First-principles data

DFT (r2SCAN) run on AgAuBa₆ (space group R3̄, no. 148) finished: stiffness coefficient c11 = 20.1 GPa, stiffness coefficient c12 = 6.8 GPa, stiffness coefficient c13 = 6.8 GPa, stiffness coefficient c33 = 25.2 GPa, stiffness coefficient c44 = 6.2 GPa, stiffness coefficient c14 = -1.3 GPa
r²SCAN+U run on CuCo2F6 (space group P42/mnm) finished: average electron effective mass = 4.30 m0
hybrid DFT (HSE06) run on Fe6O7F5 (space group C2) finished: maximum absolute local magnetic moment on Fe (atomic-sphere integration) = 3.95 μ_B, maximum absolute local magnetic moment on O (atomic-sphere integration) = 0.11 μ_B
r²SCAN+U run on CeO₄V (space group I4₁/amd, no. 141) finished: stiffness coefficient c11 = 201 GPa, stiffness coefficient c12 = 33.8 GPa, stiffness coefficient c13 = 73.8 GPa, stiffness coefficient c33 = 290 GPa, stiffness coefficient c44 = 38.2 GPa, stiffness coefficient c66 = 7.5 GPa